Computed values

Within PBEsol + transition-state theory with r2SCAN vibrations, the Rh(100) surface vacancy (fcc) (non-reconstructed surface) (remark: the same calculation in r2SCAN missed its lab check on pure metals' adatoms) is found to have a log10 of the defect's own diffusion coefficient in cm²/s at 300 °C of -11.5, a log10 of the surface mass-transport diffusivity δD in cm³/s at 100 °C of -34.8, a log10 of the surface mass-transport diffusivity δD in cm³/s at 300 °C of -25.7 and a log10 of the surface mass-transport diffusivity δD in cm³/s at 400 °C of -23.2.

Within CCSD(T)//ωB97X-D3(BJ), e + BBr2 → Br + BBr+ + 2e (dissociative ionization, gas phase) (remark: not checked against measurements) is found to have a thermochemical threshold energy at 0 K of 12.34 eV.

Within r2SCAN meta-GGA, Zr-doped β-Ga2O3 (C2/m, 4.17% of Ga sites substituted, 1.6×10²¹ cm⁻³) (neutral dopant in a periodic supercell, site coordinated by 6 O, undoped r2SCAN lattice parameters, Cs site symmetry, without SOC) (remark: not checked against measurements) is found to have a band velocity relative to the undoped band's (corrected for the array's band folding, at the Fermi surface) of 0.99, a spectral weight kept by the unfolded band (at the Fermi surface) of 96 %, a share of the band on Zr (at the Fermi surface) of 0.9 % and a share of the band on the replaced atom before doping (at the Fermi surface) of 2.0 %.

Ti(OiPr)4 adsorbed on bare anatase TiO2(101) (non-dissociative adsorption, θ = 0.52 nm⁻²) was studied in r2SCAN+rVV10 (remark: at best metastable, as a reacted form is lower in r2SCAN+rVV10), where its deformation energy of the surface equals 1.03 eV, its deformation energy of the adsorbate equals 1.80 eV, its interaction energy of the deformed adsorbate and surface equals -5.47 eV and its nonlocal dispersion term of the adsorption energy equals -1.08 eV.

bromine adatom layer on the silicon-terminated NbSi2(10-12) surface (lateral cell area: 1.53 nm²) was studied in rev-vdW-DF2 (remark: not checked against measurements; the surface itself rearranges), where its mean formation energy per adsorbate (6.5 per nm², against Br2(g)) equals -1.86 eV, its mean formation energy per adsorbate (7.8 per nm², against Br2(g)) equals -1.72 eV and its mean formation energy per adsorbate (9.1 per nm², against Br2(g)) equals -1.56 eV.

gaseous FeBr(CO) (name: bromo(carbonyl)iron) was studied in ωB97M-V//ωB97X-D3(BJ) (remark: not checked against measurements; spin-contaminated), where its vertical electron affinity equals 1.25 eV, its adiabatic electron affinity equals 1.44 eV and its anion vertical detachment energy equals 1.68 eV.

Within LC-ωPBE-D3(BJ)/SMD//B3LYP-D4 with no outer waters, the conversion of [Pd(H2O)4]²⁺ to [Pd(C2H7NO)(H2O)2]²⁺ in water with uptake of one C2H7NO and loss of 2 H2O (ligand, in any protonation state: ethanolamine) (remark: the same calculation in ωB97M-V/SMD missed its lab check; the method's mean absolute error on like measurements is 8.8 log units) is found to have a log10 of the binding constant at 25 °C of 18.6.

Within HSE06 on r2SCAN geometries, an O atom (bonded to 3 In and 1 Ga at 1.95 to 2.18 Å) in amorphous InGaO_x (In/Ga = 2/1) (quenched structure 2, no defects) (remark: such values missed their lab check; a learned potential made the glass) is found to have a quadrupole coupling C_Q of ¹⁷O of -1.73 MHz.

wurtzite-type AlN with lanthanum substituted on 16.7% of the cation sites ((0001) film, biaxial strain ε = 0%, one quasi-random cation arrangement in an Al40La8N48 cell) was studied in GGA-PBEsol (remark: not checked against measurements), where its longitudinal sound speed along c at open circuit equals 8.45 km/s.

SiMe3(NHSiMe3) adsorbed on Si(111), with one CH3 on each top Si atom (non-dissociative adsorption, θ = 0.87 nm⁻²) was studied in rev-vdW-DF2//r2SCAN+rVV10 (remark: not checked against measurements), where its adsorption energy (negative if bound) equals -0.41 eV.

Within binary-encounter-Bethe (BEB) theory on Hartree-Fock orbitals with an ωB97M-V threshold, gaseous IrF(CO) (name: carbonylfluoroiridium) (remark: not checked against measurements; Hartree-Fock's electronic state may differ from DFT's) is found to have a total electron-impact ionization cross section at 100 eV of 8.78 Å², a total electron-impact ionization cross section at 200 eV of 7.58 Å², a total electron-impact ionization cross section at 500 eV of 4.79 Å² and a total electron-impact ionization cross section at 1000 eV of 2.99 Å².

missing O atom near the interface of amorphous Al2O3 with amorphous InGa3Zn2O8 (a-Al2O3 side, 4.2 Å from interface 1, site with 4 Al nearest neighbors) was studied in HSE06 hybrid DFT (remark: one site in one model; one charge is only metastable; this method missed its lab check; includes rebonding), where its vertical level above valence band of amorphous InGa3Zn2O8 (charge 0 to +1) equals 1.61 eV, its relaxation energy after the vertical transition (charge 0 to +1) equals 1.65 eV and its mass-weighted displacement ΔQ between the charge states (+1/0) equals 5.5 amu^½ Å.